Computed values

Crystal & Space group & Case & Functional & Formation energy with Fermi level at valence band top (charge +2) [eV] & Formation energy with Fermi level at valence band top (charge +1) [eV] & Formation energy with Fermi level at valence band top (charge 0) [eV] & Formation energy with Fermi level at valence band top (charge -1) [eV] & Formation energy with Fermi level at valence band top (charge -2) [eV] \\
\hline
K2SrP4O12 & I-4 & O self-interstitial, growth conditions most conducive to defect formation & r2SCAN with HSE06 band edges & 1.74 & 1.62 & 3.27 & 5.02 & 9.24 \\
Ag2CdSiTe4 & I-42m & Te-on-Si antisite, growth conditions most conducive to defect formation & r2SCAN+rVV10 with HSE06 band edges & 1.47 & 1.23 & 1.38 & 2.38 & 3.58 \\